We ran r2SCAN+rVV10 on the (010) surface plane of AgMn4AsTe3 (space group Pmm2) and found that its surface formation energy is 0.67 J/m2.